Calculated properties

Task: estimate the DFT (LDA) result for a (10-10) slab of rhombohedral TaVC2 (R-3m) (thickness t = 5.3 Å).
Answer: DOS within ~0.2 eV of E_F 0.499 states/eV per atom

Task: estimate the HSE06@PBE result for a sheet of 2H-WSSe (P63mc) (3 layers) (remark: doubtful).
Answer: ionization potential (IP) 5.86 eV

Q: What does PBE0@PBE give for a (11-20) slab of trigonal ordered In0.5Ga0.25Al0.25N (P3m1) (thickness t = 5.1 Å)?
A: The electron affinity χ is 4.10 eV.

Task: estimate the DFT-PBEsol result for a (001) slab of monoclinic Ti2FeS4 (C2/m) (thickness t = 10.1 Å) (remark: doubtful).
Answer: mean nearest-neighbour (NN) spacing 2.265 angstrom, distance between the top and bottom atomic planes of the slab 9.526 angstrom and smallest interatomic separation 2.212 angstrom